crystal	space group	case	method	remark	result
strontium hafnium oxide	Cmcm, #63	Ag_Sr defect (4-fold site), 1/8 substitution	SOGGA11	-	substitution energy 6.7 eV
SrH2O2	Pnma, #62	K_Sr defect, 1/8 substitution	rSCAN	doubtful: it includes the strain energy of another functional's geometry	substitution energy 5.5 eV
TaPd5	P2/m, #10	-	PBEsol	-	V/N 15 Å3/atom
Pd7PtSn	Fmm2, #42	-	PBEsol	-	V/N 15 Å3/atom
In2S5	C2/m, #12	-	rev-vdW-DF2	-	conduction-band effective mass 0.29 m0
Nb5Se4	I4/m, #87	-	GFN1-xTB (tight binding)	-	DOS near EF (about ±0.4 eV) 1.430 states/eV per atom
RbGaSbH	P3m1, #156	(11-20) surface plane, d_slab = 6.5 Å	r2SCAN	-	conduction band minimum below the vacuum level 2.5 eV
InAl2NP2	Imm2, #44	(100) surface plane, d_slab = 7.5 Å	HSE12s	-	conduction band minimum below the vacuum level 3.6 eV
Ti5Al	Cmmm, #65	-	r2SCAN	-	V/N 17 Å3/atom
AuGaS2	R-3m, #166	(11-20) surface plane, d_slab = 7.2 Å	optPBE-vdW	-	conduction band minimum below the vacuum level 4.3 eV
Y3Ni2Zn	P4/mmm	(101) surface, 6.5 Å film	HSE06	-	WF 3.4 eV
LiNbOsSn	F-43m, #216	-	rev-vdW-DF2	doubtful: it includes the strain energy of another functional's geometry	formation enthalpy -0.2 eV/atom
FePd2Au	P4/mmm, #123	-	PBEsol	-	bulk elastic modulus 188 GPa
WCr2	P63/mmc	-	PBEsol	-	bulk elastic modulus 298 GPa
TiNi7	Fm-3m, #225	Ti_Ni^{×} defect (next to 12 Ni), in the titanium-rich limit, using a cell of 32 atoms	PBEsol	-	formation enthalpy -2.7 eV
CsPb2Cl5	Immm, #71	(100) surface plane, d_slab = 8.7 Å	r²SCAN+rVV10	-	conduction band minimum below the vacuum level 2.9 eV
Hf2Sn2S7Se	Pm	Bi substituting for Sn (next to 4 S and 2 Se), 1 in 4	LDA	doubtful: it includes the strain energy of another functional's geometry	substitution energy 0.9 eV
YInS2	R3m, #160	-	r2SCAN	-	G_Hill 18.88 GPa; E_VRH 48.51 GPa; elastic modulus C11 76.28 GPa; elastic modulus C12 24.38 GPa; elastic modulus C13 18.06 GPa; elastic modulus C33 66.72 GPa
Mg4HfSnO8	F-43m, #216	Li_i^{×} defect, 28-site supercell	r2SCAN	doubtful	cell spin magnetic moment 0.111 μB; largest single-site spin moment (m_max) 0.018 μB
Ba4IrCuZn2	P-6m2, #187	-	HSEsol	-	DOS near EF (about ±0.2 eV) 0.560 states/eV per atom
NpPt	Cmcm	(010) surface, 5.1 Å film	r2SCAN	doubtful: it includes the strain energy of another functional's geometry	specific surface energy 1.0 J/m2
AlInN2	Cmmm	-	vdW-DF-cx	-	V/N 14 Å3/atom
TiNbAl2	P4/mmm	neutral Nb vacancy, 32-atom cell, from the pure elements	SevenNet-0 (machine-learned potential)	-	formation enthalpy 1.6 eV
CrRu3	Pmmn, #59	(001) surface plane, d_slab = 4.6 Å	r2SCAN	-	DOS near EF (about ±0.2 eV) 1.247 states/eV per atom